Calculated properties

Within SevenNet-0 (machine-learned potential), monoclinic Cu4SiGeTe6 [Cm, #8] is found to have a cell volume per atom of 27 Å^3/atom.

orthorhombic Zr4Ag4AlGa3 [Imm2, #44] was studied in r2SCAN meta-GGA, where its cell volume per atom equals 18 Å^3/atom.